DFT results

Formula & System & Method & Remark & EIS − [E(neutral passivated site) + E(NH3, gas)] [eV] & Final-state energy EFS measured from the neutral passivated site and gas-phase NH3 at infinite separation [eV] \\
\hline
silicon dangling bond back-bonded to three nitrogen atoms near the interface of Si3N4 on polar Al0.25Ga0.75N faces & 5.1 Å into the amorphous Si3N4 from interface 2, the N face, (000-1), of Al0.25Ga0.75N against Si3N4, total charge 0, reaction: among the atoms of Si-H + NH3, a step that breaks Si-H, Si-H and N-H and forms Si-H, Si-H and H-N & HSE & one path at one site in one model; not checked against measurements & 0.69 & 0.69 \\